* TiCoPtAl (I-4m2, tetragonal), substitutional Ta impurity at the Ti site, substituted fraction x = 1/8: OFR2 (remark: doubtful: it includes the strain energy of another functional's geometry) substitutional energy 1.15 eV
* Ba3HfTi2O9 (P-3m1, trigonal), neutral Ti-site vacancy, 30-atom simulation cell: SOGGA11 (remark: doubtful: the moment doesn't fit the electron count, so bands are partly filled on this k-mesh) theoretical maximum bandgap in the neighbourhood of the Fermi energy 2.277 eV, theoretical electronic gap between occupied and empty levels 0.000 eV
* Ge (P-3m1, trigonal), vanadium on a lattice site, substituted fraction x = 1/36: PBEsol (remark: doubtful) substitutional energy 2.26 eV
* WMoPd4 (P4/mmm, tetragonal): PET-OMat-S (machine-learned potential) (remark: without LO-TO splitting) ω_max(Γ) 219 cm^-1
* In5GaAs4Sb2 (Pmm2): r2SCAN unit-cell edge length a 4.370 angstrom, unit cell dimension b 4.381 angstrom, c lattice constant 18.59 angstrom
* hexagonal RhB(10-10) surface, 11.6 Å thick: r2SCAN work function Φ 4.37 eV
* YCoRuGe2(100) surface (I-4m2, tetragonal), 8.1 Å thick: rev-vdW-DF2 work function Φ 4.59 eV
* Mg3Cd2Zn3Se8 (Pm): GW (G₀W₀@r²SCAN) theoretical maximum bandgap in the neighbourhood of the Fermi energy 2.578 eV, theoretical electronic gap between occupied and empty levels 2.578 eV
* nine-layer rhombohedral BaRuO3, substitutional N impurity at the O site (site 1 of 2), substituted fraction x = 1/18: PBEsol electronic density of states near the Fermi level (within about 0.4 eV) 0.520 states/eV per atom
* CoTeBr (Cm, monoclinic), neutral Co-site vacancy, 36-atom simulation cell: rVV10 (remark: doubtful: it relaxed to a cell whose proportions differ from the given one's by over 8%) total magnetization of the cell 1 μB, largest on-site spin moment 0.239 μB
* LaScNiP2(10-10) surface (P63mc, hexagonal), 13.8 Å thick: PBEsol surface energy per unit area 1.92 J/m^2
* PdTe5 (P2/m, monoclinic): r2SCAN electronic density of states near the Fermi level (within about 0.2 eV) 0.382 states/eV per atom